MgZnSeS in R3m, neutral Zn vacancy, Zn-rich | r2SCAN | change in total magnetization 0.0 μB
columbite CuNb$_{2}$O$_{6}$, Cu–Nb antisite pair, charge: 0 | r2SCAN | formation energy of a close antisite pair 1.30 eV
Ge(SO3)2 in P21/c, Al on Ge's site | DD-RSH-CAM | acceptor ionization energy (0/−) 2.70 eV | trap depth E$_{c}$ − E$_{t}$ (0/−) 4.57 eV
orthorhombic YF3 in Pnma, interstitial Cu | r²SCAN with HSE06 band edges (remark: further charges may be stable) | luminescence band width at room temperature for capture of an electron by the defect with charge +2 0.85 eV
Pb$_{9}$O$_{4}$Br$_{10}$ in P4/n, no. 85, (001) surface plane, top layer a half layer of Br, then 5 Br, from the bulk band edges | r²SCAN+rVV10 | valence band maximum below the vacuum level 6.80 eV
CaGa$_{2}$As$_{2}$ in R$\bar{3}$m, no. 166, V$_{Ga}$ | HSE06 (remark: further charges may be stable) | acceptor ionization energy (0/−) 0.00 eV | trap depth E$_{c}$ − E$_{t}$ (0/−) 0.40 eV | trap level E$_{t}$ − E$_{v}$ (−/2−) 0.02 eV | trap depth E$_{c}$ − E$_{t}$ (−/2−) 0.37 eV | trap level E$_{t}$ − E$_{v}$ (2−/3−) 0.05 eV | trap depth E$_{c}$ − E$_{t}$ (2−/3−) 0.34 eV
Bi$_{3}$SbTe$_{6}$ in R$\bar{3}$m, no. 166, neutral V$_{Te}$, Wyck. 18h, x/a = 0.16, y/b = 0.84, z/c = 0.55, Te-rich chemical potentials | r²SCAN+rVV10 | E$_{form}$ 1.69 eV
Ca2Ge7O16 in P-4b2, (201) surface, ending in O over GeO, O, O and GeO, from the bulk band edges | r2SCAN | valence band maximum below the vacuum level 7.49 eV
AgCuGa$_{2}$O$_{4}$ in P$\bar{6}$m2, no. 187, Sr$_{Ag}$, optimal growth conditions for forming the defect | r²SCAN with HSE06 band edges | formation energy ΔE$_{f}$ with the Fermi level at the center of the bandgap 2.92 eV
Ag3FeF8 in P1, (100) surface, ending in F over 3 F, from the bulk band edges | r2SCAN | electron affinity 8.01 eV
Sr2MgRhO6 in I4/m, (110) surface, ending in O over MgRhO2, from the bulk band edges | HSE06 | valence band maximum below the vacuum level 6.70 eV
beta-Ga$_{2}$O$_{3}$, Li$_{i}$–Fe$_{Ga}$ center | r2SCAN | trap level E$_{t}$ − E$_{v}$ (2+/+) 0.18 eV | trap level E$_{t}$ − E$_{v}$ (+/0) 2.53 eV
Sb$_{2}$S$_{3}$ in P$\bar{1}$, no. 2, Al$_{Sb}$, Wyckoff site 2i, x = 0.42, y = 0.7, z = 0.66 | r²SCAN+rVV10 with HSE06 band edges (remark: further charges may be stable) | acceptor ionization energy (0/−) 1.49 eV | trap depth E$_{c}$ − E$_{t}$ (0/−) 0.95 eV | trap level E$_{t}$ − E$_{v}$ (−/2−) 2.23 eV | trap depth E$_{c}$ − E$_{t}$ (−/2−) 0.21 eV
cuprite Cu$_{2}$O in Pn$\bar{3}$m, no. 224, As$_{i}$ migration, -1 charge state | HSE06 (remark: The lowest form's or the saddle's largest moves, in the smaller cell and then in HSE06, add up to over 0.8 Å, so HSE06's value is less sure) | ΔE$_{m}$ for 3D migration 0.93 eV
Ba$_{2}$SrSb$_{2}$ in P2$_{1}$/c, no. 14, (100) surface plane, top layer Sr, then Sb | r²SCAN+rVV10 | change in distance of the outermost Sr atoms from the slab midplane on relaxation 0.12 angstrom
Ba2Pd(PO4)2 in C2/m, (11-1) surface, ending in O over P, O, O, O and Ba | r2SCAN | change in distance of the outermost O atoms from the slab midplane on relaxation -0.11 angstrom
CoSnTeO6 in P-31c, (2-1-14) surface, ending in half a plane of O over half a plane of O and O | r²SCAN+U | surface energy γ 1.18 J m⁻²
Zr$_{0.762}$Mo$_{0.238}$S$_{2}$ in P$\bar{3}$m1, no. 164, configurationally random alloy | r²SCAN+rVV10 | average volume per atom 21.8 A^3/atom
beta-SeO$_{2}$, (010) surface plane, top layer O, then SeO | r²SCAN+rVV10 | surface energy γ 0.44 J m⁻²
Ba$_{2}$YAlO$_{5}$ in P2$_{1}$/c, no. 14, (100) surface plane, top layer O, then Ba | r2SCAN | change in distance of the outermost O atoms from the slab midplane on relaxation 0.36 angstrom
Zn$_{2}$OS in I$\bar{4}$2d, no. 122, (001) surface plane, top layer a half layer of Zn, then OS, from the bulk band edges | r2SCAN | valence band maximum below the vacuum level 5.71 eV
FeNi$_{3}$ in P6$_{3}$/mmc, no. 194, (10$\bar{1}$1) surface plane, top layer 2 Ni, then FeNi | r2SCAN | change in distance of the outermost Ni atoms from the slab midplane on relaxation -0.12 angstrom
olivine-type Mg$_{2}$GeS$_{4}$, Sb$_{Ge}$, optimal growth conditions for forming the defect | r²SCAN with HSE06 band edges | formation energy ΔE$_{f}$ with the Fermi level at the center of the bandgap 0.92 eV
TiP$_{2}$O$_{7}$ in Pa$\bar{3}$, no. 205, (100) surface plane, top layer O, then P | r2SCAN | occupied surface-state energy referenced to the valence band top 1.09 eV | tensile surface stress τ averaged over in-plane directions 2.6 N/m